DFT results

[HSEsol] CdTiCl6 [C2, #5], two-dimensional (2D) nanosheet, 2-layer stack: calculated bandgap energy = 3.3 eV
[PBEsol] CSi3 [R3m]: electronic DOS in a window of about ±0.2 eV centered on the Fermi energy = 0.223 states/eV per atom, mean carrier speed at the Fermi energy = 8.119 10⁵ m/s
[SevenNet-l3i5 (machine-learned potential)] ordered Ga0.5Al1.5O3 [R3, #146], neutral antisite Al on the Ga sublattice, pure-element reservoirs, 40-atom supercell: formation enthalpy = -3.0 eV
[r2SCAN+D3(BJ)] Ga3Al2P5 [R3m], (11-20) surface, 3.9 Å film: valence band maximum below the vacuum level = 6.0 eV
[PET-OMAD-S (machine-learned potential)] NbWSi4 [C2/m, #12]: bulk modulus = 185 GPa
[rev-vdW-DF2] HfZr2N3 [I4/mmm], (001) surface, 13.7 Å film: WF = 2.3 eV
[SCAN] WVO4 [P21]: electronic DOS in a window of about ±0.4 eV centered on the Fermi energy = 0.390 states/eV per atom
[HSE06@PBE] W2MoS6 [Cm, #8], two-dimensional (2D) nanosheet, 1-layer slab: calculated bandgap energy = 2.4 eV